4H-SiC, Si-site Cd (Cd_Si), 4H polytype, charge +1, spin 3/2, on the hexagonal site of Si, about C3v symmetry, nucleus: Si with 4 C at 1.86 to 1.88 Å, 1.86 Å from the atom with the most spin, mean of 3 alike, the lower in isotropic coupling's size of 2 such by DD-PBE0 on HSE06 geometries → atomic spin population (Voronoi partitioning) 0.007 electrons
2H-AlN, Al-site Tc (Tc_Al), charge +1, spin 1/2, about Cs symmetry, nucleus: Tc with 4 N at 1.90 to 2.07 Å, part of the defect and with the most spin by r2SCAN on HSE06 geometries → atomic spin population (Voronoi partitioning) 0.771 electrons
alpha-quartz SiO2 [P3_221], Ga-Mg pair (Ga_Si–Mg_Si), charge 0, spin 1/2, about C1 symmetry, nucleus: Si with 4 O at 1.58 to 1.72 Å, 2.42 Å from the atom with the most spin by PBEsol on HSE06 geometries → atomic spin population (Voronoi partitioning) 0.004 electrons
rutile SnO2 [P42/mnm], Nb on Sn's site next to Zn on Sn's site, charge 0, spin 1/2, about Cs symmetry, nucleus: Nb with 6 O at 1.84 to 2.10 Å, part of the defect, 4.91 Å from the atom with the most spin by r2SCAN on HSE06 geometries → atomic spin population (Voronoi partitioning) 0.000 electrons